Computed values

At the B2GP-PLYP-D3(BJ)//ωB97X-D3(BJ) level, the unimolecular gas-phase decomposition of Ir(SiH3)(CO)4 to Ir(SiH3)(CO)3 + CO (remark: not checked against measurements) shows a bond dissociation energy at 0 K of 1.30 eV.
According to PBE0-D3(BJ)//ωB97X-D3(BJ), the gas-phase dissociation SnCpCl3 → SnCl3 + Cp (remark: not checked against measurements) has a bond dissociation energy at 0 K of 2.13 eV.
According to r2SCAN-D4//ωB97X-D3(BJ), cleavage of the ZnH–I bond in gas-phase ZnHI (remark: not checked against measurements) has a bond dissociation energy at 0 K of 3.40 eV.
At the CCSD(T)//ωB97X-D3(BJ) level, the gas-phase dissociation RuMeCl → RuMe + Cl (remark: not checked against measurements; a ground state's spin is unsure) shows a bond dissociation energy at 0 K of 3.75 eV.
According to r2SCAN-D4//ωB97X-D3(BJ), the gas-phase dissociation HfCl4(SMe2) → HfCl4 + Me2S (remark: not checked against measurements) has a bond dissociation energy at 0 K of 0.76 eV.
At the r2SCAN-D4//ωB97X-D3(BJ) level, the gas-phase dissociation GaMe(NiPr2) → Ga(NiPr2) + CH3 (remark: not checked against measurements) shows a bond dissociation energy at 0 K of 1.01 eV.
According to PBE0-D3(BJ)//ωB97X-D3(BJ), the unimolecular gas-phase decomposition of Mo(C2H4)(CO)5 to Mo(C2H4)(CO)4 + CO (remark: not checked against measurements) has a bond dissociation energy at 0 K of 1.51 eV.
At the PBE0-D3(BJ)//ωB97X-D3(BJ) level, the gas-phase dissociation GaMe3(OMe2) → GaMe3 + Me2O (remark: not checked against measurements) shows a bond dissociation energy at 0 K of 0.47 eV.
At the ωB97M-V//ωB97X-D3(BJ) level, the gas-phase dissociation SbH2(OEt) → SbH2 + OEt (remark: not checked against measurements; a structure keeps a stray imaginary mode) shows a bond dissociation energy at 0 K of 2.65 eV.
At the CCSD(T)//ωB97X-D3(BJ) level, cleavage of the MnO–O bond in gas-phase MnO2 (remark: not checked against measurements; some of this molecule's thresholds have a large triples correction; spin-contaminated) shows a bond dissociation energy at 0 K of 4.44 eV.
At the PBE0-D3(BJ)//ωB97X-D3(BJ) level, the gas-phase dissociation dmp → (CH3)2NCH2CHCH2 + H (parent molecule: 3-dimethylaminopropyl radical) (remark: not checked against measurements) shows a bond dissociation energy at 0 K of 1.50 eV.
According to CCSD(T)//ωB97X-D3(BJ), the gas-phase dissociation SeMe(NCO) → SeMe + NCO (remark: not checked against measurements) has a bond dissociation energy at 0 K of 2.62 eV.
According to ωB97M-V//ωB97X-D3(BJ), the gas-phase dissociation HOI → OH + I (remark: not checked against measurements) has a bond dissociation energy at 0 K of 1.93 eV.
According to B2GP-PLYP-D3(BJ)//ωB97X-D3(BJ), the gas-phase dissociation SiF4(NMe3) → SiF4 + NMe3 (remark: not checked against measurements) has a bond dissociation energy at 0 K of 0.49 eV.
At the B2GP-PLYP-D3(BJ)//ωB97X-D3(BJ) level, the gas-phase dissociation SiH2(OtBu) → SiH(OtBu) + H (remark: not checked against measurements) shows a bond dissociation energy at 0 K of 2.33 eV.
According to B2GP-PLYP-D3(BJ)//ωB97X-D3(BJ), cleavage of the SiCl2(NiPr2)–Cl bond in gas-phase SiCl3(NiPr2) (remark: not checked against measurements) has a bond dissociation energy at 0 K of 4.69 eV.
According to ωB97M-V//ωB97X-D3(BJ), cleavage of the CClBr2–Cl bond in gas-phase CCl2Br2 (remark: not checked against measurements) has a bond dissociation energy at 0 K of 2.94 eV.
At the ωB97M-V//ωB97X-D3(BJ) level, the gas-phase dissociation GaMe2Et → GaMe2 + C2H5 (remark: not checked against measurements) shows a bond dissociation energy at 0 K of 3.00 eV.
At the ωB97M-V//ωB97X-D3(BJ) level, the gas-phase dissociation CuCp(NCMe) → Cu(NCMe) + Cp (NCMe: acetonitrile) (remark: not checked against measurements) shows a bond dissociation energy at 0 K of 3.41 eV.
At the r2SCAN-D4//ωB97X-D3(BJ) level, the gas-phase dissociation HMe-amd → Me-amd + H (parent molecule: N,N'-dimethylacetamidine) (remark: not checked against measurements) shows a bond dissociation energy at 0 K of 3.80 eV.
At the B2GP-PLYP-D3(BJ)//ωB97X-D3(BJ) level, the gas-phase dissociation Rh(hfac)(C2H4) → Rh(hfac) + C2H4 (hfac: hexafluoroacetylacetonato) (remark: not checked against measurements; a ground state's spin is unsure) shows a bond dissociation energy at 0 K of 1.91 eV.
According to r2SCAN-D4//ωB97X-D3(BJ), the gas-phase dissociation TaEt → Ta + C2H5 (remark: not checked against measurements; an atom's spin-orbit lowering may be too small) has a bond dissociation energy at 0 K of 2.31 eV.
At the ωB97M-V//ωB97X-D3(BJ) level, the gas-phase dissociation Rh(OMe)3 → Rh(OMe)2 + OCH3 (remark: not checked against measurements; unsure, as CCSD(T) disagrees) shows a bond dissociation energy at 0 K of 2.02 eV.
According to r2SCAN-D4//ωB97X-D3(BJ), cleavage of the GeCl–I bond in gas-phase GeClI (remark: not checked against measurements) has a bond dissociation energy at 0 K of 2.83 eV.